Computed values

With GGA-PBEsol, we obtain for a (110) slab of MnRhCoZn (space group F-43m) (6.1 Å film) a work function φ of 4.8 eV.
Calculations on a neutral Pd vacancy (site 1 of 2) in CaYPd6 (space group P-6m2) (24-atom cell, from the pure elements) with MACE-MPA-0 (machine-learned potential) yield a defect formation energy of 1.1 eV.
With r2SCAN meta-GGA, we obtain for a (11-20) slab of FeCo4Ni2 (space group R3m) (6.1 Å film) a work function φ of 4.3 eV.
With HISS, we obtain for Mg2Hf2Pt3 (space group R-3m) a near-Fermi-level density of states (DOS, window half-width ≈ 0.4 eV) of 0.315 states/eV per atom.